[r2SCAN+D3(BJ)-ATM] Hf3VS2Se6 (Cm): density of electronic states g(E) within roughly 0.4 eV on either side of the Fermi level = 0.273 states/eV per atom, spin polarisation of the electronic states near the Fermi level = 61.47 %, largest single-site spin moment (m_max) = 1.297 μ_B
[DFT (r2SCAN)] Ru₅Rh (No. 155), neutral V_Ru (next to 2 Rh and 10 Ru), 24-atom simulation cell: density of electronic states g(E) within roughly 0.4 eV on either side of the Fermi level = 0.933 states/eV per atom
[r2SCAN-L] Si₂CGe (No. 25), B_Si (site 6 of 6), substitution level 1/24: density of electronic states g(E) within roughly 0.4 eV on either side of the Fermi level = 0.108 states/eV per atom
[HSE12s] CsCuAs (No. 12): density of electronic states g(E) within roughly 0.4 eV on either side of the Fermi level = 0.406 states/eV per atom